Computed values

dried amorphous SiO2, with strained, exposed Si and 1.4 free OH per nm², O atom (in C2H4O; bonded to C, and to Si of the surface) of reacted MeCHO (inserted into a surface Si-O bond), coverage 0.69 per nm²
functional: r2SCAN ΔSCF on r2SCAN+rVV10 geometries
remark: its lab check passed, but had no case like this; one small patch, and a learned potential made the glass; the surface is metastable, as it has a lower form; other products may be lower
core-level O 1s binding energy (from the vacuum level of the adsorbate-free surface, calibrated to one measured line): 537.97 eV
core-level O 1s binding-energy shift (relative to the substrate's own line): -0.20 eV
initial-state part of the O 1s shift (relative to the substrate's own line): -0.02 eV
final-state (screening) part of the O 1s shift (relative to the substrate's own line): -0.18 eV